Simulation summary

When the chlorine-on-oxygen substitutional defect in amorphous indium-gallium-zinc oxide (In:Ga:Zn molar ratio of 1:3:6) (O site, d(O–In) = 2.12, 2.29, 2.41 Å and d(O–Zn) = 2.15 Å in the defect-free structure) is calculated with r²SCAN (remark: a learned potential made the glass; not checked against measurements; one site in one model; includes a lasting rearrangement of the glass), the transition level ε(+1/-1) measured down from the CBM is -0.09 eV.